With r2SCAN (VASP, relaxed, spin orbit: False), we obtain for In in a void of the film (site 1, with 1 Ti, 5 Ge and 2 Si as neighbours) at a contact of amorphous Ti0.50(Si,Ge)0.50 on Si0.5Ge0.5, sample 15 a segregation energy relative to the bulk of -0.926 eV, a ΔΦBn of -0.201 eV and an added volume ΔV from the dopant of 9.26 Å3.
With PET-MAD (a learned potential, unrelaxed), we obtain for Si-site Se at the junction of amorphous Ti0.50Si0.50 with Si (sample no. 23, layer 2, site no. 4, local environment: 2 Ti, 3 Si) a segregation energy relative to the bulk of -1.46 eV.